Simulation summary

compound & space group & theory & unscreened Drude plasma energy [eV] & lowest unscreened intraband plasma energy over electric-field directions [eV] & lowest plasmon excitation energy [eV] & localised surface plasmon Q factor (−ε$_1$/ε$_2$) for 633 nm light & solar absorptance at zero transmittance [%] & T$_{vis}$ of a 10 nm film [%] \\
\hline
Ba-Zn-In compound BaZnIn$_4$ & Cmcm, #63 & r2SCAN & 4.61 & 3.83 & 10.64 & 0.83 & 26 & 20 \\
Y$_3$PdSn$_3$Ge$_2$ (yttrium palladium tin germanide) & P$\bar{6}$2m, #189 & r2SCAN & 3.87 & 2.96 & 14.19 & 0.11 & 40 & 21 \\
Y2Cu3AuGa4 & P-4m2 & r2SCAN & 5.88 & 5.52 & 13.87 & 0.83 & 35 & 38 \\
Mg$_3$Ag$_4$Ge (magnesium silver germanide) & I4/mmm, #139 & r2SCAN & 6.15 & 6.08 & 9.57 & 0.52 & 28 & 19 \\